## W3Ir in Pm-3n
SevenNet-0 (machine-learned potential) results
wavenumber of the lowest-lying optical phonon at the Brillouin zone centre (negative if imaginary): 79.32 1/cm

## CuMgO₂ in Cmme, no. 67, +3% [010] uniaxial strain, lateral dimensions fixed
DFT (PBEsol) results
wavenumber of the lowest-lying optical phonon at the Brillouin zone centre (negative if imaginary): 55.99 1/cm

## Sc₂N in P6₃mc, no. 186, biaxially strained by +2.4% in the (112̄0) plane
PET-MAD-S 1.6 (machine-learned potential) results
wavenumber of the lowest-lying optical phonon at the Brillouin zone centre (negative if imaginary): 59.56 1/cm

## LuSi2NbO8 in I-4
DFT (PBEsol) results
wavenumber of the lowest-lying optical phonon at the Brillouin zone centre (negative if imaginary): 153.0 1/cm
mean clamped-ion dielectric constant: 4.981
directionally averaged lattice thermal conductivity κ_L at 300 K: 9.732 W/mK
basal-plane (⊥ c) lattice thermal conductivity at T = 300 K: 11.25 W/mK
c-axis lattice thermal conductivity at 300 K: 6.697 W/mK
isotopically pure lattice thermal conductivity κ_pure at 300 K, averaged over x, y and z: 9.744 W/mK

## Co2AgSi2 in P4/mbm
MACE-MPA-0 (machine-learned potential) results
wavenumber of the lowest-lying optical phonon at the Brillouin zone centre (negative if imaginary): 51.91 1/cm

## IrKS₂ in R3m, no. 160, +3% uniaxial strain parallel to [0001]
DFT (PBEsol) results
wavenumber of the lowest-lying optical phonon at the Brillouin zone centre (negative if imaginary): 95.75 1/cm

## ZnBe₅ in F4̄3m, no. 216
MACE-MPA-0 (machine-learned potential) results
wavenumber of the lowest-lying optical phonon at the Brillouin zone centre (negative if imaginary): 248.9 1/cm

## Mo3Co in Pm-3n
DFT (r2SCAN) results
remark: doubtful
wavenumber of the lowest-lying optical phonon at the Brillouin zone centre (negative if imaginary): 123.1 1/cm